Simulation summary

Si2CN4 in Aea2; non-SCC DFTB (tight binding); volume: 11.8 Å^3/atom